Computed values

AlB7N8 in Cmm2 was studied in GLLB-SC, where its calculated energy band gap equals 6.9 eV.

Zr2Si in I4/mcm (+4.5% biaxial strain in the (001) plane, other dimensions held) was studied in DFT-LDA, where its calculated energy band gap equals 0.0 eV. Experimentally, unstrained Zr2Si (tetragonal, I4/mcm) has a band gap of 0 eV (metallic, no gap).

TiSSe in P-3m1 (on the lattice of SnSSe) was studied in PBE+D3(BJ), where its calculated energy band gap equals 0.0 eV.

rock-salt BaSe in Fm-3m was studied in GW (G0W0 from PBE), where its calculated energy band gap equals 3.1 eV. When BaSe (Fm-3m) is measured, the band gap is 3.42 eV (NaCl structure, 2 K, indirect, X-Gamma).

Fe3GaN in Pm-3m was studied in LAK, where its calculated energy band gap equals 0.0 eV.

Within DFT (r2SCAN), PdCuIn in P3m1 (on the lattice of AuCuIn) is found to have a calculated energy band gap of 0.0 eV.

BiFeTa2O8 in Cm (uniaxial strain ε = +1% along [010]) was studied in PBE+U, where its calculated energy band gap equals 1.5 eV.

Within hybrid DFT (HSE06), In2Ga2SSe3 in P3m1 is found to have a calculated energy band gap of 1.4 eV.